Formula, Space group, Theory, Spectral width of the hyperbolic regime [eV], Average interband ε₂ between 800 and 2500 nm
In6Rh4La, "I-42m, No. 121", DFT-r2SCAN, 0.00, 43
AuCu2Si, "Pmmm, No. 47", DFT-r2SCAN, 0.00, 45